Computed values

## gaseous Pt(CO)2(NH3), name: amminedicarbonylplatinum
binary-encounter-Bethe (BEB) theory on G0W0 levels//ωB97X-D3(BJ) results
remark: not checked against measurements
total electron-impact ionization cross section at 70 eV: 17.4 Å²
total electron-impact ionization cross section at 100 eV: 17.2 Å²
total electron-impact ionization cross section at 200 eV: 14.1 Å²
total electron-impact ionization cross section at 500 eV: 8.53 Å²
total electron-impact ionization cross section at 1000 eV: 5.24 Å²

## gaseous SiCl3(NH3), name: amminetrichlorosilicon
binary-encounter-Bethe (BEB) theory on G0W0 levels//ωB97X-D3(BJ) results
remark: not checked against measurements
total electron-impact ionization cross section at 70 eV: 17.3 Å²
total electron-impact ionization cross section at 100 eV: 16.4 Å²
total electron-impact ionization cross section at 200 eV: 12.5 Å²
total electron-impact ionization cross section at 500 eV: 7.13 Å²
total electron-impact ionization cross section at 1000 eV: 4.26 Å²

## gaseous SbH2(NHtBu), name: (tert-butylamido)dihydridoantimony
binary-encounter-Bethe (BEB) theory on Hartree-Fock orbitals with an ωB97M-V threshold results
remark: not checked against measurements
total electron-impact ionization cross section at 70 eV: 18.3 Å²
total electron-impact ionization cross section at 100 eV: 17.5 Å²
total electron-impact ionization cross section at 200 eV: 13.6 Å²
total electron-impact ionization cross section at 500 eV: 7.83 Å²
total electron-impact ionization cross section at 1000 eV: 4.71 Å²

## gaseous GeH3(NH2), name: aminogermane
binary-encounter-Bethe (BEB) theory on G0W0 levels//ωB97X-D3(BJ) results
remark: not checked against measurements
total electron-impact ionization cross section at 70 eV: 7.53 Å²
total electron-impact ionization cross section at 100 eV: 7.15 Å²
total electron-impact ionization cross section at 200 eV: 5.47 Å²
total electron-impact ionization cross section at 500 eV: 3.12 Å²
total electron-impact ionization cross section at 1000 eV: 1.86 Å²

## gaseous MgCl(NHtBu), name: (tert-butylamido)chloromagnesium
binary-encounter-Bethe (BEB) theory on G0W0 levels//ωB97X-D3(BJ) results
remark: not checked against measurements
total electron-impact ionization cross section at 70 eV: 20.4 Å²
total electron-impact ionization cross section at 100 eV: 19.6 Å²
total electron-impact ionization cross section at 200 eV: 15.2 Å²
total electron-impact ionization cross section at 500 eV: 8.76 Å²
total electron-impact ionization cross section at 1000 eV: 5.26 Å²

## gaseous MgH(vinyl), name: hydrido(vinyl)magnesium
binary-encounter-Bethe (BEB) theory on G0W0 levels//ωB97X-D3(BJ) results
remark: not checked against measurements
total electron-impact ionization cross section at 70 eV: 9.04 Å²
total electron-impact ionization cross section at 100 eV: 8.42 Å²
total electron-impact ionization cross section at 200 eV: 6.29 Å²
total electron-impact ionization cross section at 500 eV: 3.53 Å²
total electron-impact ionization cross section at 1000 eV: 2.10 Å²

## gaseous Pt(CO)2(thf), name: dicarbonyl(tetrahydrofuran)platinum
binary-encounter-Bethe (BEB) theory on Hartree-Fock orbitals with an ωB97M-V threshold results
remark: not checked against measurements
total electron-impact ionization cross section at 70 eV: 22.1 Å²
total electron-impact ionization cross section at 100 eV: 22.1 Å²
total electron-impact ionization cross section at 200 eV: 18.4 Å²
total electron-impact ionization cross section at 500 eV: 11.2 Å²
total electron-impact ionization cross section at 1000 eV: 6.88 Å²

## gaseous TiCl3, name: titanium trichloride
binary-encounter-Bethe (BEB) theory on G0W0 levels//ωB97X-D3(BJ) results
remark: not checked against measurements
total electron-impact ionization cross section at 70 eV: 13.5 Å²
total electron-impact ionization cross section at 100 eV: 13.0 Å²
total electron-impact ionization cross section at 200 eV: 10.2 Å²
total electron-impact ionization cross section at 500 eV: 5.90 Å²
total electron-impact ionization cross section at 1000 eV: 3.56 Å²

## gaseous Ti(OMe)4(NHMe2), name: (dimethylamine)tetramethoxotitanium
binary-encounter-Bethe (BEB) theory on G0W0 levels//ωB97X-D3(BJ) results
remark: not checked against measurements
total electron-impact ionization cross section at 70 eV: 33.1 Å²
total electron-impact ionization cross section at 100 eV: 32.8 Å²
total electron-impact ionization cross section at 200 eV: 26.7 Å²
total electron-impact ionization cross section at 500 eV: 16.0 Å²
total electron-impact ionization cross section at 1000 eV: 9.79 Å²

## gaseous TiH2Cl, name: chlorodihydridotitanium
binary-encounter-Bethe (BEB) theory on G0W0 levels//ωB97X-D3(BJ) results
remark: not checked against measurements
total electron-impact ionization cross section at 70 eV: 8.25 Å²
total electron-impact ionization cross section at 100 eV: 7.94 Å²
total electron-impact ionization cross section at 200 eV: 6.23 Å²
total electron-impact ionization cross section at 500 eV: 3.64 Å²
total electron-impact ionization cross section at 1000 eV: 2.20 Å²

## gaseous B(NMe2), name: (dimethylamido)boron
binary-encounter-Bethe (BEB) theory on G0W0 levels//ωB97X-D3(BJ) results
remark: not checked against measurements
total electron-impact ionization cross section at 70 eV: 10.1 Å²
total electron-impact ionization cross section at 100 eV: 9.76 Å²
total electron-impact ionization cross section at 200 eV: 7.68 Å²
total electron-impact ionization cross section at 500 eV: 4.48 Å²
total electron-impact ionization cross section at 1000 eV: 2.71 Å²

## gaseous MoH2Cl, name: chlorodihydridomolybdenum
binary-encounter-Bethe (BEB) theory on G0W0 levels//ωB97X-D3(BJ) results
remark: not checked against measurements
total electron-impact ionization cross section at 70 eV: 10.3 Å²
total electron-impact ionization cross section at 100 eV: 9.82 Å²
total electron-impact ionization cross section at 200 eV: 7.59 Å²
total electron-impact ionization cross section at 500 eV: 4.38 Å²
total electron-impact ionization cross section at 1000 eV: 2.63 Å²

## gaseous Te(SiH3)2, name: bis(silyl)tellurium
binary-encounter-Bethe (BEB) theory on G0W0 levels//ωB97X-D3(BJ) results
remark: not checked against measurements
total electron-impact ionization cross section at 70 eV: 14.9 Å²
total electron-impact ionization cross section at 100 eV: 13.5 Å²
total electron-impact ionization cross section at 200 eV: 9.73 Å²
total electron-impact ionization cross section at 500 eV: 5.28 Å²
total electron-impact ionization cross section at 1000 eV: 3.10 Å²

## gaseous TiCpH3, name: (cyclopentadienyl)trihydridotitanium
binary-encounter-Bethe (BEB) theory on G0W0 levels//ωB97X-D3(BJ) results
remark: not checked against measurements
total electron-impact ionization cross section at 70 eV: 16.9 Å²
total electron-impact ionization cross section at 100 eV: 16.4 Å²
total electron-impact ionization cross section at 200 eV: 12.9 Å²
total electron-impact ionization cross section at 500 eV: 7.56 Å²
total electron-impact ionization cross section at 1000 eV: 4.58 Å²